DFT results

Within r²SCAN + Boltzmann transport with a constant mean free path, Rh<sub>6</sub>Sn<sub>5</sub>B<sub>2</sub> (P-62m) (r²SCAN geometry) (remark: this method missed its lab check; the bands' parts of the mean Hall coefficient nearly cancel, so unequal scattering could change even its sign) is found to have a low-field ordinary Hall constant at 295 K for a field applied along the a direction (positive if hole-like) of 3.08 ×10⁻¹⁰ m³/C, an ordinary Hall resistivity per unit field ρ<sub>H</sub>/B at 295 K for weak B along c (negative for electron-like conduction) of -2.02 ×10⁻¹⁰ m³/C and an ordinary Hall effect (OHE) coefficient averaged over orientations at 295 K (weak field, negative for electrons) of 1.38 ×10⁻¹⁰ m³/C. Within optB88-vdW//r²SCAN+rVV10, the reaction aniline → NHPh* + H* (by N-H scission) on bare NiAl(110) slab (supercell area of 0.92 nm²) (remark: not checked against measurements) is found to have a reaction energy from the separated reactants to the adsorbed products of -0.80 eV. the gas-phase reaction AuMe(SMe2) → AuMe + Me2S was studied in a collision-limit estimate on ωB97M(2)//PBE0-D3(BJ) (remark: not checked against measurements), where its log10 of the upper limit to the high-pressure-limit rate constant (s⁻¹) at 200 °C equals 1.8, its log10 of the upper limit to the high-pressure-limit rate constant (s⁻¹) at 300 °C equals 4.4 and its log10 of the upper limit to the high-pressure-limit rate constant (s⁻¹) at 400 °C equals 6.3. Within PBEsol on HSE06 geometries, the mean line of the regular O atoms inside the amorphous SiO2 on the channel's lower face in a stack of Hf<sub>0.5</sub>Zr<sub>0.5</sub>O<sub>2</sub>/SiO<sub>2</sub> gate stack on Si(001) (remark: one small model of the interface) is found to have a site-to-site standard deviation of the initial-state O 1s binding energy shift of 0.32 eV. The reaction Mo(NMe2)3* + H2 → MoH(NMe2)2* + HNMe2 on amorphous Al2O3 with 7.2 OH per nm², carrying the product of O-H* + Mo(NMe2)4 → O-Mo(NMe2)3* + HNMe2 (1.11 nm² cell, gas at 10 Pa) was studied in transition-state theory on ωB97M-V//r²SCAN+rVV10 (remark: not checked against measurements; a spin crossing wasn't calculated; a structure isn't fully relaxed; its electronic state is in doubt; one patch of a glass that a learned potential made; the path was followed in a higher electronic state; the precursor's own reaction is doubtful; the slab has a lower form), where its lg(r<sub>net</sub> / s⁻¹) per site, competing pathways excluded, T = 150 °C equals -8.0, its lg(r<sub>net</sub> / s⁻¹) per site, competing pathways excluded, T = 250 °C equals -6.0, its lg(r<sub>net</sub> / s⁻¹) per site, competing pathways excluded, T = 350 °C equals -4.6 and its lg(r<sub>net</sub> / s⁻¹) per site, competing pathways excluded, T = 450 °C equals -3.5. Within HSE06 on r²SCAN+rVV10 geometries, polar orthorhombic HfO<sub>2</sub> (space group Pca2₁) ((011) film, +2% biaxial strain, homogeneous switching via Pbcm with O crossing the cation planes) (remark: not checked against measurements) is found to have a polarization switching barrier of 199.9 meV per formula unit. Within r²SCAN+rVV10, the reaction PC4H11O3* + PC4H10O3* → P2C8H19O5* + H2O* at a full inhibitor layer of butylphosphonic acid (bound by BuPO3H2 → PC4H10O3* + ½ H2; 5.7 per nm²) on bare Ru(0001) (1.57 nm² cell) (remark: other bonds change too) is found to have a d<sub>TS</sub>(P–O) of the bond cleaved in the reaction of 2.12 Å, a lower bound on the imaginary frequency of the transition state of 242 cm-1 and a zero-point energy change from the reactant state to the transition state of -0.04 eV. Within r²SCAN-D4/SMD//B3LYP-D4 with no outer waters and a literature proton hydration energy, the aqueous equilibrium [MgCl(H2O)5]⁺ ⇌ [MgCl(OH)(H2O)4] + H⁺ (remark: the same calculation in ωB97M-V/SMD missed its lab check; the method's mean absolute error on like measurements is 4.0 log units) is found to have an acidity constant pK_a at 25 °C of 14.0. Within r²SCAN-D4//ωB97X-D3(BJ), the gas-phase dissociative ionization e⁻ + GeCl3(OiPr) → GeCl3 + OiPr⁺ (rearranged) + 2 e⁻ (remark: not checked against measurements) is found to have a thermodynamic threshold energy at 0 K of 9.14 eV. Within ωB97X-D3(BJ), an intermediate minimum on the potential energy surface for the gas-phase ligand exchange MoOCl<sub>4</sub> + Al(C<sub>2</sub>H<sub>5</sub>)<sub>3</sub> → MoO(C<sub>2</sub>H<sub>5</sub>)Cl<sub>3</sub> + Al(C<sub>2</sub>H<sub>5</sub>)<sub>2</sub>Cl (off-path singlet with both the original and the newly formed bonds) is found to have a separation of the aluminum and chlorine atoms between which the reaction forms a bond of 2.30 Å and a Mayer bond order of the Al–Cl bond formed in the reaction of 0.49. the gas-phase ion-pair formation e⁻ + tBuBr → CH3CBrCH3⁺ + CH3⁻ + e⁻ (parent molecule: tert-butyl bromide) was studied in CCSD(T)//ωB97X-D3(BJ) (remark: not checked against measurements), where its thermodynamic threshold energy at 0 K equals 10.93 eV. Within HSE06 at r²SCAN's lattice, Pt on Si's site next to interstitial F in diamond cubic Si (Fd-3m) (charge +1, Cs but nearly C3v symmetry) (remark: further local modes may be missing) is found to have a defect bond length d_F-Si from a single-k-point calculation in the 64-site supercell of 1.621 Å. 3C-SiC (F-43m) with Te on 1.56% of the C sites (7.6×10²⁰ cm⁻³) (periodic array of neutral dopants, at the undoped r2SCAN lattice, no spin-orbit coupling) was studied in HSE06 on r²SCAN geometries (remark: this method missed its lab check), where its computed electron-induced band gap change in the pristine host (jellium model, equal carrier density) equals -0.058 eV, its electron optical mass in the jellium-doped pure host at equal carrier density equals 0.357 m0 and its unscreened plasma energy ħω_p of the undoped host at the same electron density in jellium equals 2.41 eV. Within r²SCAN + a Boltzmann size-effect model, NbRh<sub>3</sub> (P6<sub>3</sub>/mmc) ((10-11) single crystal, in-plane transport perpendicular to [-12-10], fully diffuse surface scattering (p = 0)) (remark: not checked against measurements; its bulk resistivity comes from a calculation that missed its lab check) is found to have an electrical resistivity at T = 295 K for a square cross-section interconnect line with 5 nm width of 32.4 μΩ-cm, an electrical resistivity at T = 295 K for a square cross-section interconnect line with 10 nm width of 21.3 μΩ-cm and an electrical resistivity at T = 295 K for a square cross-section interconnect line with 20 nm width of 15.7 μΩ-cm. the gas-phase ion-pair formation e⁻ + GeH3(SiMe3) → GeH3⁻ + SiMe3⁺ + e⁻ was studied in r²SCAN-D4//ωB97X-D3(BJ) (remark: not checked against measurements), where its thermodynamic threshold energy at 0 K equals 7.77 eV. Within HSE06 on r²SCAN geometries, a Ga atom (bonded to 4 O; to 5 O without the defect; 2.27 Å from the defect) at an O vacancy holding one H (charge -1; as H on metal; the missing O was bonded to 1 In, 2 Ga and 1 Zn; nearest metals Zn at 1.6 Å, In at 2.0 Å, Ga at 2.3 Å, In at 3.2 Å and Ga at 3.4 Å) in amorphous InGaZnO4 of low density (5.24 g/cm³) (remark: such values missed their lab check; a learned potential made the glass; it may ionize in a larger cell; metals trap two of the electrons, and in HSE06 such forms are almost never as stable as charge +1; the sign means little, as η is near 1) is found to have a ⁷¹Ga quadrupole coupling constant (C_Q) of 12.3 MHz. Within HSE06, an O atom (bonded to 2 Si at 1.61 to 1.66 Å with an angle of 148°; 3.4 Å from the defect's centre; 1.3 Å into the amorphous SiO2 from the interface) at a Si dangling bond (backed by three Si, a model of the Pb1 centre) (charge -1; 0.9 Å into the Si from the interface) in a stack of SiO2 on Si(001) (model 2) (remark: one small model of the interface) is found to have an O IAO charge (ground state) of -0.91 e. one In atom on a perfect, vacancy-free 1H-TaS<sub>2</sub> ML sheet (freestanding) was studied in RPBE on rev-vdW-DF2 geometries (remark: not checked against measurements), where its penetration barrier through the sheet from the landing site equals 5.55 eV. Within PBEsol, Cu<sub>3</sub>Sn (P6<sub>3</sub>/mmc) (remark: not checked against measurements) is found to have a spin-summed Fermi surface area of 31.3 Å⁻², an average Fermi velocity of 10.5 ×10⁵ m/s and an electronic density of states at the Fermi energy, N(E<sub>F</sub>) of 0.258 states/(eV atom). Within TASK on r²SCAN geometries, C-doped GaAs (F-43m, 6.25% of As sites substituted, 1.4×10²¹ cm⁻³) (neutral dopants arranged periodically, fixed undoped r2SCAN cell, without spin-orbit interaction) (remark: not checked against measurements) is found to have a L-valley offset from the conduction band edge in the undoped material of 0.340 eV and a doping-induced change in the conduction valley offset E<sub>L</sub> − E<sub>c</sub> of 0.214 eV. Within HSE06, interstitial C in 4H-SiC (P63mc) (4H polytype, charge 0, spin 1, about Cs symmetry, nucleus: C with 4 Si at 1.86 to 1.89 Å, 2.77 Å from the atom with the most spin, mean of 2 alike) is found to have an A<sub>iso</sub>(¹³C) of 11.9 MHz, a b(¹³C) (where A∥ = a + 2b) of 1.70 MHz, a local spin population from Voronoi analysis of 0.031 electrons, a s-orbital spin population in the atom's PAW sphere of 0.004 electrons and a PAW-sphere p spin population of the atom of 0.015 electrons. Si at the Σ5 (210)[001] symmetric tilt grain boundary in fcc Ir (substituting for Ir, 1.21 solute atoms per nm²) was studied in r2SCAN, where its closest Si-Ir approach equals 2.33 Å, its QTAIM (Bader) atomic charge of the Si solute equals 1.39 e and its dilation normal to the GB plane relative to the clean GB equals -0.05 Å. An aluminum-on-silicon substitution in zircon-type hafnium orthosilicate (charge 0, spin 1/2, about Cs symmetry, nucleus: Si with 4 O at 1.62 to 1.63 Å, 3.29 Å from the atom with the most spin) was studied in HSE06 (remark: a lower, rearranged state exists), where its local spin population from Voronoi analysis equals -0.001 electrons. Within HSE06 (partly with r²SCAN force constants) + T-matrix and Boltzmann transport, a zirconium-on-gallium substitution in monoclinic gallia (Ga_oct site, charge state +1, n<sub>def</sub> = 1 × 10²⁰ cm⁻³, scattering by free carriers not included) (remark: the same calculation in r2SCAN missed its lab check on dopants that give free carriers; the defect's scattering is probably a little low) is found to have an average inverse relaxation time for phonon-defect scattering at 1.5 THz of 0.77 ns⁻¹, an average inverse relaxation time for phonon-defect scattering at 2 THz of 4.5 ns⁻¹, an average inverse relaxation time for phonon-defect scattering at 3 THz of 67 ns⁻¹, an average inverse relaxation time for phonon-defect scattering at 4 THz of 76 ns⁻¹ and an average inverse relaxation time for phonon-defect scattering at 6 THz of 38 ns⁻¹. The reaction [C5H4N]* + Hf(MeCp)2Me(OMe) → Me* + [C5H4N]Hf(MeCp)2(OMe)* (Hf(MeCp)2Me(OMe) = methoxo(methyl)bis(methylcyclopentadienyl)hafnium) at a full inhibitor layer of pyridine (bound by pyridine → C5H4N* + ½ H2; 4.7 per nm²), less one molecule per cell, on bare W(110) surface (1.48 nm² slab cell, gas phase at 10 Pa) was studied in transition-state theory on optB88-vdW//r²SCAN+rVV10 (remark: not checked against measurements; from a constrained structure, not a true saddle; the product can fall back, so it assumes a further step that takes 1 s; the top may be a constrained point on the way into the layer; with estimated vibrations), where its lg(r<sub>net</sub> / s⁻¹) per site, competing pathways excluded, T = 150 °C equals -15.2, its lg(r<sub>net</sub> / s⁻¹) per site, competing pathways excluded, T = 250 °C equals -15.6 and its lg(r<sub>net</sub> / s⁻¹) per site, competing pathways excluded, T = 350 °C equals -15.9. Within r²SCAN with spin–orbit coupling, TiPt<sub>8</sub> (I4/mmm) (r²SCAN geometry) is found to have a product of bulk resistivity and electron mean free path for current along a, with constant mean free path of 9.47 ×10⁻¹⁶ Ω m², a product of bulk resistivity and electron mean free path for current along c, with constant mean free path of 8.02 ×10⁻¹⁶ Ω m² and a ρλ (constant λ, from direction-averaged σ) of 8.93 ×10⁻¹⁶ Ω m². The reaction Ru(cymene)(chd·H)* + H2 → Ru(chd·H)(H2)* + cymene (with further changes of bonds) on methylated amorphous SiO2 (a model of SiOCH), with 2.8 Si-CH3 and 1.4 OH per nm², carrying the product of O-H* + Ru(cymene)(chd) → O-Ru(cymene)(chd·H)* (supercell area of 1.45 nm²) was studied in r²SCAN+rVV10 (remark: one patch of a glass that a learned potential made; other bonds change too; the slab may have a lower form), where its newly formed Ru-H bond length in the product equals 1.71 Å. An O atom (bonded to 2 In and 2 Zn at 2.00 to 2.15 Å) in amorphous phase of In-Ga-Zn-O with 5:1:6 cation stoichiometry (defect-free quenched configuration #4) was studied in HSE06 on r²SCAN geometries (remark: such values missed their lab check; a learned potential made the glass), where its ¹⁷O quadrupolar coupling constant C_Q equals -2.30 MHz. TiO<sub>2</sub> (rutile) ((100) film strained 25% of the way to the lattice of RuO2, space group Pnnm) was studied in HSE06 on r²SCAN+rVV10 geometries (remark: not checked against measurements; its symmetry isn't settled), where its computed band gap equals 3.38 eV. Within ωB97M-V//r²SCAN+rVV10, the reaction Hf(CH3COO)4* + 4 H* (on O) → Hf vacancy holding 4 H + Hf(CH3COO)4(g) at a top Hf atom (originally bonded to 6 O) on adsorbate-free m-HfO<sub>2</sub>(-111) (cell area 1.31 nm²) (remark: not checked against measurements; a state may be metastable; crowded by its periodic images; the last uptake includes an O atom's return to its site) is found to have an etch product desorption energy of 5.81 eV. MoO(OH) adsorbed on Mo(110) was studied in RPBE//rev-vdW-DF2 (remark: the same calculation in rev-vdW-DF2 missed its lab check), where its energy of formation from Mo(s), H<sub>2</sub>O(g) and H<sub>2</sub>(g) equals -1.04 eV. the formation of Al(CH<sub>3</sub>CH(CH<sub>2</sub>)CH<sub>3</sub>)Br* and Br* from Al(CH<sub>3</sub>CH(CH<sub>2</sub>)CH<sub>3</sub>)Br<sub>2</sub>* on the Al<sub>3</sub>Ta(110) surface terminated by aluminum was studied in harmonic transition-state theory on optB88-vdW//rev-vdW-DF2 (remark: the same calculation in rev-vdW-DF2 missed its lab check on barriers), where its log10(k<sub>f</sub>/s⁻¹) at 200 °C equals 8.8, its log10(k<sub>f</sub>/s⁻¹) at 300 °C equals 9.5, its log10(k<sub>f</sub>/s⁻¹) at 400 °C equals 9.9, its log10 of the reverse rate coefficient in s⁻¹ per surface site at 300 °C, for unit coverages of the reacting species equals 12.0 and its base-10 logarithm of the reactive sticking coefficient at 300 °C equals 0.0.